H4TeY2 in R-3m by r2SCAN+D3(BJ) => lowest q = 0 optical phonon frequency ν_opt (minus sign if imaginary) 110.4 cm⁻¹, ⟨ε_∞⟩ 8.329, directionally averaged long-wavelength refractive index 2.886
Ta2CuPdAl2 in C2/m by r2SCAN => lowest q = 0 optical phonon frequency ν_opt (minus sign if imaginary) 88.02 cm⁻¹